First-principles data

tetragonal Ta₄Ir₅ (I4/mmm), palladium substitutional on iridium (next to 6 Ir and 6 Ta), 1 in 15 by r2SCAN meta-GGA -> unit-cell parameter a 8.499 angstrom, lattice parameter c 3.935 angstrom, mean dopant-site bond length (CN = 12) 2.798 angstrom, ΔV_atom/V_atom 0.135 %
Hf6TiC5N2 (Cm) by r2SCAN meta-GGA -> unit-cell parameter a 5.607 angstrom, lattice parameter b 3.237 angstrom, lattice parameter c 18.55 angstrom
Cd4Te2SSe (Cm) by LAK -> mh* (harmonic average over directions) 0.335 m_0
orthorhombic YWN₃ (Ama2), (100) surface, 3.7 Å film by HSEsol -> calculated energy gap 2.34 eV
tetragonal Co₄Pt (I4/m) by DFT (PBEsol) (remark: without LO-TO splitting) -> top zone-centre optical mode 253 cm^-1
hexagonal Ti₃Ir₃Si₂Ge (P-6) by PET-MAD-S 1.6 (machine-learned potential) -> Hill shear modulus 92.29 GPa, Hill Young's modulus EH 236.8 GPa, highest Γ-point phonon frequency of the simulation cell 397.3 cm^-1, VRH Poisson's ratio 0.283, longitudinal wave speed cL in a polycrystal 5.330 km/s, S-wave velocity of the polycrystalline material 2.933 km/s
monoclinic BaAu₄As₂ (C2/m), (010) surface, 13.2 Å film by DFT (PBEsol) (remark: doubtful: this method may have relaxed the cell to another structure than the given one) -> density of states N(E) averaged over approximately EF ± 0.2 eV 0.355 states/eV per atom
triclinic Co₂Ni₅RuGe₂Si₆ (P1) by DFT (PBEsol) -> formation enthalpy -0.51 eV/atom